First-principles data

compound, space group, method, result
rhombohedral CdIn4As4Se, No. 160, HSE06+SOC, thermoelectric power of the undoped crystal parallel to the a axis at 300 K -394 uV/K; thermoelectric power of the undoped crystal parallel to the a axis at 600 K -230 uV/K; thermoelectric power of the undoped crystal parallel to the a axis at 900 K -170 uV/K; undoped c-axis Seebeck coefficient at 300 K -628 uV/K; undoped c-axis Seebeck coefficient at 600 K -338 uV/K; undoped c-axis Seebeck coefficient at 900 K -247 uV/K
rhombohedral Cu3TaTeS3, No. 160, r2SCAN, electronic part of the relative permittivity (εel) 6.53; ionic contribution to the dielectric constant 0.30; index of refraction (n) 2.55; Δn 0.036; sub-gap reflectivity R 0.191; electronic contribution to the polarizability 27.3 Å³ per formula unit